Calculated properties

rev-vdW-DF2 predicts that CCHC(C)O adsorbed on Ru(10-15) has a minimum bond length from adsorbed-species carbon to surface ruthenium of 2.02 Å, a minimum bond length from adsorbed-species oxygen to surface ruthenium of 2.10 Å, a longest intra-adsorbate C-C bond length of 1.48 Å, an intra-adsorbate C–H bond length of 1.09 Å and an intra-adsorbate C–O bond length of 1.32 Å.
B2GP-PLYP-D3(BJ)//ωB97X-D3(BJ) gives the gas-phase dissociative ionization e⁻ + AsH2(SMe) → AsH(SMe)⁺ + H + 2 e⁻ (remark: not checked against measurements) a thermodynamic energy threshold E_thr at 0 K of 10.29 eV.
RPBE//rev-vdW-DF2 gives a single H atom bound to the Rh(111) slab already carrying 2.5 C2H5C5H4 fragments per nm² (1.57 nm² cell) (remark: the same calculation in rev-vdW-DF2 missed its lab check on clean surfaces; the clean surface's cell may differ in width) a coverage-induced change in adsorption energy from the clean surface (positive if weaker) of 0.16 eV.
ωB97M-V//r2SCAN+rVV10 predicts that hexafluoroacetylacetone (enol) adsorbed on dried amorphous SiO2, with strained, exposed Si and 1.4 free OH per nm² (coverage 0.69 per nm², intact) (remark: the same calculation in r2SCAN+rVV10 missed its lab check; one small patch, and a learned potential made the glass; the surface is metastable, as it has a lower form; at best metastable, as a reacted form is lower in r2SCAN+rVV10) has an adsorption energy E_ads (negative = exothermic) of -0.94 eV.